Calculated properties

According to RPBE + harmonic transition-state theory on rescaled r²SCAN geometries and vibrations, B hopping between interstitial positions in copper dialuminide (I4/mcm) (along the [001] axis of maximum diffusivity) (remark: not checked against measurements) has a log10 diffusivity (m²/s, T = 100 °C) of -10.4, a log10 diffusivity (m²/s, T = 400 °C) of -8.8, a log10 diffusivity (m²/s, T = 800 °C) of -8.1, an activation energy for diffusion from the Arrhenius slope at 400 °C of 0.27 eV and a log10 D_0 (D_0 in m²/s, T = 400 °C) of -6.8.

At the PBEsol + harmonic transition-state theory on rescaled r²SCAN geometries and vibrations level, H hopping between interstitial positions in tantalum mononitride (P-6m2) (∥ [001] (fastest axis), w/o tunneling) (remark: not checked against measurements) shows a log10 diffusivity (m²/s, T = 100 °C) of -24.9, a log10 diffusivity (m²/s, T = 400 °C) of -16.1, a log10 diffusivity (m²/s, T = 800 °C) of -12.0, an activation energy for diffusion from the Arrhenius slope at 400 °C of 1.46 eV and a log10 D_0 (D_0 in m²/s, T = 400 °C) of -5.2.

At the r²SCAN + harmonic transition-state theory on rescaled RPBE geometries and vibrations level, He migration by the interstitial mechanism in Ni (Fm-3m) (ferromagnetic) (remark: not checked against measurements; rough, as the barrier is comparable to kT; this functional tends to overestimate metals' moments; most of the impurity would be trapped at vacancies, so a measured diffusivity would be lower) shows a log10 diffusivity (m²/s, T = 100 °C) of -8.8, a log10 diffusivity (m²/s, T = 400 °C) of -7.7, a log10 diffusivity (m²/s, T = 800 °C) of -7.1, an activation energy for diffusion from the Arrhenius slope at 400 °C of 0.19 eV and a log10 D_0 (D_0 in m²/s, T = 400 °C) of -6.3.

According to RPBE + harmonic transition-state theory on rescaled r²SCAN geometries and vibrations, Br hopping between interstitial positions in ruthenium metal (P6_3/mmc) (slowest axis ∥ [001]) (remark: not checked against measurements; the small cell strains the interstitial, raising its energy; the small cell strains the saddle, raising its energy; most of the impurity would be trapped at vacancies, so a measured diffusivity would be lower) has a log10 diffusivity (m²/s, T = 100 °C) of -18.3, a log10 diffusivity (m²/s, T = 400 °C) of -12.8, a log10 diffusivity (m²/s, T = 800 °C) of -10.4, an activation energy for diffusion from the Arrhenius slope at 400 °C of 0.90 eV and a log10 D_0 (D_0 in m²/s, T = 400 °C) of -6.1.

According to RPBE + harmonic transition-state theory on rescaled r²SCAN geometries and vibrations, S hopping between interstitial positions in titanium disilicide (Fddd) (in its equilibrium configuration S kicks out a host Si and occupies its site, along the fastest diffusion direction [001], axes chosen with a shortest and c longest) (remark: not checked against measurements; most of the impurity would be trapped at vacancies, so a measured diffusivity would be lower) has a log10 diffusivity (m²/s, T = 100 °C) of -21.1, a log10 diffusivity (m²/s, T = 400 °C) of -14.5, a log10 diffusivity (m²/s, T = 800 °C) of -11.5, an activation energy for diffusion from the Arrhenius slope at 400 °C of 1.10 eV and a log10 D_0 (D_0 in m²/s, T = 400 °C) of -6.3.

At the PBEsol + harmonic transition-state theory on rescaled r²SCAN geometries and vibrations level, I hopping between interstitial positions in iridium (Fm-3m) (the diffusing iodine pushes a host iridium atom off its site and takes its place along the way) (remark: not checked against measurements; the small cell strains the interstitial, raising its energy; the small cell strains the saddle, raising its energy; most of the impurity would be trapped at vacancies, so a measured diffusivity would be lower) shows a log10 diffusivity (m²/s, T = 100 °C) of -29.3, a log10 diffusivity (m²/s, T = 400 °C) of -18.8, a log10 diffusivity (m²/s, T = 800 °C) of -14.0, an activation energy for diffusion from the Arrhenius slope at 400 °C of 1.74 eV and a log10 D_0 (D_0 in m²/s, T = 400 °C) of -5.8.

At the r²SCAN+rVV10 + harmonic transition-state theory on rescaled r²SCAN geometries and vibrations level, Cl hopping between interstitial positions in ditantalum nitride (P-31m) (kick-out configuration with Cl in place of N at the energy minimum, transport in the fastest direction, lying within the (001) plane) (remark: not checked against measurements; the lowest interstitial has a host atom off its site, which may take a high barrier to reach; the small cell strains the saddle, raising its energy; most of the impurity would be trapped at vacancies, so a measured diffusivity would be lower; reaching this path from the most stable site may cost more) shows a log10 diffusivity (m²/s, T = 100 °C) of -14.5, a log10 diffusivity (m²/s, T = 400 °C) of -11.1, a log10 diffusivity (m²/s, T = 800 °C) of -9.6, an activation energy for diffusion from the Arrhenius slope at 400 °C of 0.56 eV and a log10 D_0 (D_0 in m²/s, T = 400 °C) of -7.0.

According to r²SCAN + harmonic transition-state theory, Br hopping between interstitial positions in nickel monoaluminide (Pm-3m) (remark: not checked against measurements; the small cell strains the interstitial, raising its energy; the small cell strains the saddle, raising its energy; most of the impurity would be trapped at vacancies, so a measured diffusivity would be lower) has a log10 diffusivity (m²/s, T = 100 °C) of -12.2, a log10 diffusivity (m²/s, T = 400 °C) of -9.9, a log10 diffusivity (m²/s, T = 800 °C) of -8.9, an activation energy for diffusion from the Arrhenius slope at 400 °C of 0.37 eV and a log10 D_0 (D_0 in m²/s, T = 400 °C) of -7.2.

According to r²SCAN + harmonic transition-state theory, O hopping between interstitial positions in molybdenum (Im-3m) (remark: this method missed its lab check on diffusivities; in at least one functional the barrier is too small to resolve; rough, as the barrier is comparable to kT) has a log10 diffusivity (m²/s, T = 100 °C) of -8.5, a log10 diffusivity (m²/s, T = 400 °C) of -8.3, a log10 diffusivity (m²/s, T = 800 °C) of -8.2, an activation energy for diffusion from the Arrhenius slope at 400 °C of 0.03 eV and a log10 D_0 (D_0 in m²/s, T = 400 °C) of -8.1.

According to r²SCAN+rVV10 + harmonic transition-state theory on rescaled r²SCAN geometries and vibrations, S migration by the interstitial mechanism in TiN (Fm-3m) (at rest S takes a site of N and pushes that atom out) (remark: not checked against measurements; the small cell strains the interstitial, raising its energy; the small cell strains the saddle, raising its energy; most of the impurity would be trapped at vacancies, so a measured diffusivity would be lower) has a log10 diffusivity (m²/s, T = 100 °C) of -46.8, a log10 diffusivity (m²/s, T = 400 °C) of -28.9, a log10 diffusivity (m²/s, T = 800 °C) of -20.7, an activation energy for diffusion from the Arrhenius slope at 400 °C of 2.96 eV and a log10 D_0 (D_0 in m²/s, T = 400 °C) of -6.8.

According to r²SCAN + harmonic transition-state theory, H hopping between interstitial positions in tungsten (Pm-3n) (tunneling neglected) (remark: this method missed its lab check on activation energies) has a log10 diffusivity (m²/s, T = 100 °C) of -10.6, a log10 diffusivity (m²/s, T = 400 °C) of -8.8, a log10 diffusivity (m²/s, T = 800 °C) of -8.0, an activation energy for diffusion from the Arrhenius slope at 400 °C of 0.29 eV and a log10 D_0 (D_0 in m²/s, T = 400 °C) of -6.6.

According to r²SCAN + harmonic transition-state theory, H hopping between interstitial positions in Ti2CN (I4_1/amd) (∥ [001] (fastest axis), w/o tunneling) (remark: not checked against measurements; most of the impurity would be trapped at vacancies, so a measured diffusivity would be lower) has a log10 diffusivity (m²/s, T = 100 °C) of -12.7, a log10 diffusivity (m²/s, T = 400 °C) of -9.8, a log10 diffusivity (m²/s, T = 800 °C) of -8.5, an activation energy for diffusion from the Arrhenius slope at 400 °C of 0.48 eV and a log10 D_0 (D_0 in m²/s, T = 400 °C) of -6.2.

According to r²SCAN+rVV10 + harmonic transition-state theory on rescaled r²SCAN geometries and vibrations, C hopping between interstitial positions in dinickel silicide (Pnma) (along the [010] axis of maximum diffusivity) (remark: not checked against measurements) has a log10 diffusivity (m²/s, T = 100 °C) of -18.1, a log10 diffusivity (m²/s, T = 400 °C) of -12.8, a log10 diffusivity (m²/s, T = 800 °C) of -10.3, an activation energy for diffusion from the Arrhenius slope at 400 °C of 0.88 eV and a log10 D_0 (D_0 in m²/s, T = 400 °C) of -6.2.

According to PBEsol + harmonic transition-state theory on rescaled r²SCAN geometries and vibrations, F hopping between interstitial positions in Mo3Al (Pm-3n) (remark: not checked against measurements) has a log10 diffusivity (m²/s, T = 100 °C) of -10.0, a log10 diffusivity (m²/s, T = 400 °C) of -8.6, a log10 diffusivity (m²/s, T = 800 °C) of -8.0, an activation energy for diffusion from the Arrhenius slope at 400 °C of 0.23 eV and a log10 D_0 (D_0 in m²/s, T = 400 °C) of -6.9.

According to r²SCAN + harmonic transition-state theory, H hopping between interstitial positions in OsAl (Pm-3m) (tunneling neglected) (remark: not checked against measurements) has a log10 diffusivity (m²/s, T = 100 °C) of -9.5, a log10 diffusivity (m²/s, T = 400 °C) of -8.2, a log10 diffusivity (m²/s, T = 800 °C) of -7.6, an activation energy for diffusion from the Arrhenius slope at 400 °C of 0.22 eV and a log10 D_0 (D_0 in m²/s, T = 400 °C) of -6.5.

At the RPBE + harmonic transition-state theory on rescaled r²SCAN geometries and vibrations level, H hopping between interstitial positions in rhenium (P6_3/mmc) (excluding tunneling effects, slowest principal axis of D, parallel to the (001) plane) (remark: the same calculation in r2SCAN missed its lab check on activation energies) shows a log10 diffusivity (m²/s, T = 100 °C) of -16.5, a log10 diffusivity (m²/s, T = 400 °C) of -11.8, a log10 diffusivity (m²/s, T = 800 °C) of -9.7, an activation energy for diffusion from the Arrhenius slope at 400 °C of 0.76 eV and a log10 D_0 (D_0 in m²/s, T = 400 °C) of -6.1.

At the r²SCAN+rVV10 + harmonic transition-state theory on rescaled r²SCAN geometries and vibrations level, F hopping between interstitial positions in scandium trialuminide (Pm-3m) (remark: not checked against measurements) shows a log10 diffusivity (m²/s, T = 100 °C) of -14.5, a log10 diffusivity (m²/s, T = 400 °C) of -11.0, a log10 diffusivity (m²/s, T = 800 °C) of -9.4, an activation energy for diffusion from the Arrhenius slope at 400 °C of 0.58 eV and a log10 D_0 (D_0 in m²/s, T = 400 °C) of -6.7.

According to RPBE + harmonic transition-state theory on rescaled r²SCAN geometries and vibrations, O hopping between interstitial positions in palladium silicide (P-62m) (along the [001] axis of maximum diffusivity) (remark: not checked against measurements; one saddle of the network is mostly a move of host atoms, with an assumed prefactor; reaching this path from the most stable site may cost more) has a log10 diffusivity (m²/s, T = 100 °C) of -19.7, a log10 diffusivity (m²/s, T = 400 °C) of -14.0, a log10 diffusivity (m²/s, T = 800 °C) of -11.3, an activation energy for diffusion from the Arrhenius slope at 400 °C of 0.95 eV and a log10 D_0 (D_0 in m²/s, T = 400 °C) of -6.9.

According to RPBE + harmonic transition-state theory on rescaled r²SCAN geometries and vibrations, I migration by the interstitial mechanism in Cu (Fm-3m) (at rest I takes a site of Cu and pushes that atom out) (remark: not checked against measurements; the small cell strains the interstitial, raising its energy; the small cell strains the saddle, raising its energy; most of the impurity would be trapped at vacancies, so a measured diffusivity would be lower) has a log10 diffusivity (m²/s, T = 100 °C) of -18.9, a log10 diffusivity (m²/s, T = 400 °C) of -13.8, a log10 diffusivity (m²/s, T = 800 °C) of -11.5, an activation energy for diffusion from the Arrhenius slope at 400 °C of 0.84 eV and a log10 D_0 (D_0 in m²/s, T = 400 °C) of -7.5.

At the RPBE + harmonic transition-state theory on rescaled r²SCAN geometries and vibrations level, H migration by the interstitial mechanism in Ti (P63/mmc) (no tunneling, in the slowest direction, nearly isotropic) (remark: the same calculation in r2SCAN missed its lab check on activation energies) shows a log10 diffusivity (m²/s, T = 100 °C) of -12.9, a log10 diffusivity (m²/s, T = 400 °C) of -9.9, a log10 diffusivity (m²/s, T = 800 °C) of -8.5, an activation energy for diffusion from the Arrhenius slope at 400 °C of 0.49 eV and a log10 D_0 (D_0 in m²/s, T = 400 °C) of -6.2.

According to r²SCAN + harmonic transition-state theory, He hopping between interstitial positions in nickel monosilicide (Pnma) (He kicks out Si and occupies its site during migration, slowest axis ∥ [100]) (remark: not checked against measurements; most of the impurity would be trapped at vacancies, so a measured diffusivity would be lower) has a log10 diffusivity (m²/s, T = 100 °C) of -19.5, a log10 diffusivity (m²/s, T = 400 °C) of -13.5, a log10 diffusivity (m²/s, T = 800 °C) of -10.7, an activation energy for diffusion from the Arrhenius slope at 400 °C of 1.00 eV and a log10 D_0 (D_0 in m²/s, T = 400 °C) of -6.0.

At the PBEsol + harmonic transition-state theory on rescaled r²SCAN geometries and vibrations level, an additional H atom in a-Ti35Al15N50 (over-barrier hopping only, averaged over simulation cells) (remark: not checked against measurements; one hop may have a higher saddle; for H in metallic glasses such barriers are mostly above the measured ones; a learned potential made the glass; may be off by several orders of magnitude) shows a log₁₀[D(25 °C)/(m²/s)] of -37.8, a log₁₀[D(100 °C)/(m²/s)] of -31.5 and a log₁₀[D(400 °C)/(m²/s)] of -20.2.

According to PBEsol + harmonic transition-state theory on rescaled r²SCAN geometries and vibrations, an additional O atom in a-Ru70Ta30 (over-barrier hopping only, averaged over simulation cells) (remark: not checked against measurements; a most stable site has a host atom moved to another place, and a lower one may have been missed; for H in metallic glasses such barriers are mostly above the measured ones; a learned potential made the glass; may be off by several orders of magnitude) has a log₁₀[D(25 °C)/(m²/s)] of -39.4, a log₁₀[D(100 °C)/(m²/s)] of -32.8 and a log₁₀[D(400 °C)/(m²/s)] of -21.2.

At the RPBE + harmonic transition-state theory on rescaled r²SCAN geometries and vibrations level, Cl hopping between interstitial positions in tantalum metal (Im-3m) (remark: not checked against measurements; most of the impurity would be trapped at vacancies, so a measured diffusivity would be lower) shows a log10 diffusivity (m²/s, T = 100 °C) of -19.7, a log10 diffusivity (m²/s, T = 400 °C) of -14.0, a log10 diffusivity (m²/s, T = 800 °C) of -11.3, an activation energy for diffusion from the Arrhenius slope at 400 °C of 0.95 eV and a log10 D_0 (D_0 in m²/s, T = 400 °C) of -6.8.

At the RPBE + harmonic transition-state theory on rescaled r²SCAN geometries and vibrations level, Cl migration by the interstitial mechanism in TaC (Fm-3m) (at rest Cl takes a site of C and pushes that atom out) (remark: not checked against measurements; the small cell strains the interstitial, raising its energy; the small cell strains the saddle, raising its energy; a lower path may have been missed; most of the impurity would be trapped at vacancies, so a measured diffusivity would be lower) shows a log10 diffusivity (m²/s, T = 100 °C) of -52.1, a log10 diffusivity (m²/s, T = 400 °C) of -32.2, a log10 diffusivity (m²/s, T = 800 °C) of -23.0, an activation energy for diffusion from the Arrhenius slope at 400 °C of 3.30 eV and a log10 D_0 (D_0 in m²/s, T = 400 °C) of -7.4.

According to PBEsol + harmonic transition-state theory on rescaled r²SCAN geometries and vibrations, an extra O atom in amorphous W4N (mean over cells, no tunneling) (remark: not checked against measurements; the glass itself settled at a site, which makes this unsure; a most stable site has a host atom moved to another place, and a lower one may have been missed; for H in metallic glasses such barriers are mostly above the measured ones; a learned potential made the glass; may be off by several orders of magnitude) has a log₁₀[D(25 °C)/(m²/s)] of -42.6, a log₁₀[D(100 °C)/(m²/s)] of -35.4 and a log₁₀[D(400 °C)/(m²/s)] of -22.5.

According to r²SCAN + harmonic transition-state theory, O hopping between interstitial positions in trinickel silicide (Pm-3m) (remark: not checked against measurements) has a log10 diffusivity (m²/s, T = 100 °C) of -18.8, a log10 diffusivity (m²/s, T = 400 °C) of -13.2, a log10 diffusivity (m²/s, T = 800 °C) of -10.6, an activation energy for diffusion from the Arrhenius slope at 400 °C of 0.93 eV and a log10 D_0 (D_0 in m²/s, T = 400 °C) of -6.2.

According to r²SCAN+rVV10 + harmonic transition-state theory on rescaled r²SCAN geometries and vibrations, Br hopping between interstitial positions in rhodium metal (Fm-3m) (remark: not checked against measurements; the small cell strains the interstitial, raising its energy; the small cell strains the saddle, raising its energy; most of the impurity would be trapped at vacancies, so a measured diffusivity would be lower) has a log10 diffusivity (m²/s, T = 100 °C) of -23.7, a log10 diffusivity (m²/s, T = 400 °C) of -15.7, a log10 diffusivity (m²/s, T = 800 °C) of -12.0, an activation energy for diffusion from the Arrhenius slope at 400 °C of 1.33 eV and a log10 D_0 (D_0 in m²/s, T = 400 °C) of -5.7.

According to RPBE + harmonic transition-state theory on rescaled r²SCAN geometries and vibrations, H hopping between interstitial positions in diniobium nitride (P-31m) (without tunneling correction, fastest direction, parallel to the (001) plane) (remark: not checked against measurements; reaching this path from the most stable site may cost more) has a log10 diffusivity (m²/s, T = 100 °C) of -14.0, a log10 diffusivity (m²/s, T = 400 °C) of -10.5, a log10 diffusivity (m²/s, T = 800 °C) of -9.0, an activation energy for diffusion from the Arrhenius slope at 400 °C of 0.56 eV and a log10 D_0 (D_0 in m²/s, T = 400 °C) of -6.3.

At the r²SCAN + harmonic transition-state theory level, F hopping between interstitial positions in dititanium nitride (P4_2/mnm) (least favorable direction for diffusion, contained in the (001) plane) (remark: not checked against measurements) shows a log10 diffusivity (m²/s, T = 100 °C) of -37.6, a log10 diffusivity (m²/s, T = 400 °C) of -24.1, a log10 diffusivity (m²/s, T = 800 °C) of -17.9, an activation energy for diffusion from the Arrhenius slope at 400 °C of 2.23 eV and a log10 D_0 (D_0 in m²/s, T = 400 °C) of -7.4.

At the r²SCAN+rVV10 + harmonic transition-state theory on rescaled r²SCAN geometries and vibrations level, F hopping between interstitial positions in rhodium aluminide (Pm-3m) (remark: not checked against measurements; most of the impurity would be trapped at vacancies, so a measured diffusivity would be lower) shows a log10 diffusivity (m²/s, T = 100 °C) of -14.9, a log10 diffusivity (m²/s, T = 400 °C) of -11.2, a log10 diffusivity (m²/s, T = 800 °C) of -9.4, an activation energy for diffusion from the Arrhenius slope at 400 °C of 0.62 eV and a log10 D_0 (D_0 in m²/s, T = 400 °C) of -6.5.

At the PBEsol + harmonic transition-state theory on rescaled r²SCAN geometries and vibrations level, an additional N atom in a-Ta2N (over-barrier hopping only, averaged over simulation cells) (remark: not checked against measurements; exchange with the host's own atoms wasn't searched, and may be easier; for H in metallic glasses such barriers are mostly above the measured ones; a learned potential made the glass; may be off by several orders of magnitude) shows a log₁₀[D(25 °C)/(m²/s)] of -42.0, a log₁₀[D(100 °C)/(m²/s)] of -34.9 and a log₁₀[D(400 °C)/(m²/s)] of -22.2.